Calculated properties

Within r2SCAN+rVV10, ZnMg2P2 in P3m1, #156 is found to have a theoretical density of 3.22 g/cm^3, an energy relative to competing phases of 12 meV/atom and a cohesive energy (E_coh) of 3.12 eV atom⁻¹. HfBi4 in P4/mcc was studied in r2SCAN+rVV10, where its theoretical density equals 11.12 g/cm^3, its energy relative to competing phases equals 118 meV/atom, its cohesive energy (E_coh) equals 3.38 eV atom⁻¹ and its density of states at the Fermi level equals 0.70 per eV per atom. Within r2SCAN, BaMoAs2O8 in C2/m, #12 is found to have a theoretical density of 4.68 g/cm^3, an energy relative to competing phases of 89 meV/atom and a cohesive energy (E_coh) of 4.94 eV atom⁻¹. Ag8Bi7MoF32 in C2/m was studied in r2SCAN0, where its theoretical density equals 6.98 g/cm^3 and its energy relative to competing phases equals 36 meV/atom. Within r2SCAN, Zn4Ag4Sr3 in Immm, #71 is found to have a theoretical density of 6.00 g/cm^3, an energy relative to competing phases of 34 meV/atom, a cohesive energy (E_coh) of 2.31 eV atom⁻¹ and a density of states at the Fermi level of 0.50 per eV per atom. Sr2LaPt in Pnma was studied in r2SCAN, where its theoretical density equals 5.74 g/cm^3, its energy relative to competing phases equals 87 meV/atom, its cohesive energy (E_coh) equals 3.86 eV atom⁻¹ and its density of states at the Fermi level equals 0.82 per eV per atom. Within r2SCAN, Ho3Pd7Si4 in C2/m is found to have a theoretical density of 9.54 g/cm^3, an energy relative to competing phases of 24 meV/atom and a density of states at the Fermi level of 0.42 per eV per atom. Within r2SCAN, CoMn3Nb2 in P63/mmc, #194 is found to have a theoretical density of 8.10 g/cm^3, an energy relative to competing phases of 40 meV/atom, a cohesive energy (E_coh) of 4.63 eV atom⁻¹ and a density of states at the Fermi level of 0.79 per eV per atom. Al3LaGe3 in R-3, #148 was studied in r2SCAN+rVV10, where its theoretical density equals 4.46 g/cm^3, its energy relative to competing phases equals 20 meV/atom, its cohesive energy (E_coh) equals 4.32 eV atom⁻¹ and its density of states at the Fermi level equals 0.05 per eV per atom. Within r2SCAN+U, Mg3(AsO4)2 (trimagnesium diarsenate) in Cmce, #64 is found to have a theoretical density of 4.18 g/cm^3 and an energy relative to competing phases of 5 meV/atom. Within vdW-DF3-opt2, Bi4SnTe7 in P-3m1 is found to have a theoretical density of 7.49 g/cm^3 and an energy relative to competing phases of 0 meV/atom. Within r2SCAN+rVV10, Sc3PbTe2 in Immm, #71 is found to have a theoretical density of 6.47 g/cm^3, an energy relative to competing phases of 18 meV/atom, a cohesive energy (E_coh) of 4.55 eV atom⁻¹ and a density of states at the Fermi level of 0.41 per eV per atom.